We ran r2SCAN-D4//ωB97X-D3(BJ) on the gas-phase dissociation GaH2(NMe3) → GaH2 + NMe3 (remark: not checked against measurements) and found that its bond dissociation energy at 0 K is 0.98 eV.